Calculated properties

Within r2SCAN, the (0001) surface of NiAs-type AlP (P63/mmc) (ending in half a plane of P over Al) is found to have a work function of 5.82 eV.
Within r2SCAN, the (001) facet of Ti₃ZnO (Cmcm) (TiZn-terminated, with Ti beneath) is found to have a work function of 4.16 eV.
Within r2SCAN, the (100) surface of Ru2TiGe (Fm-3m) (ending in 2 Ru over TiGe) is found to have a work function of 4.06 eV.
The (001) surface of Ca4MgRh (C2/c) (ending in Rh (out of MgRh) over Ca) was studied in r2SCAN, where its work function equals 2.91 eV.
The (110) facet of TiNbFe₄ (F4̄3m) (terminated by a half-occupied layer of Fe, with TiNbFe₂ beneath) was studied in r2SCAN, where its work function equals 4.10 eV.
Within r2SCAN, the (110) facet of MgIr₂O₆ (P4₂/mnm) (terminated by 2 O, with O beneath) is found to have a work function of 6.16 eV.
Within r2SCAN, the (001) facet of HfFeSi (Pnma) (Hf-terminated, with Si beneath) is found to have a work function of 3.98 eV.
The (311) facet of half-Heusler LiAuSb (terminated by a half-occupied layer of Sb, with Li beneath) was studied in r2SCAN, where its work function equals 4.06 eV.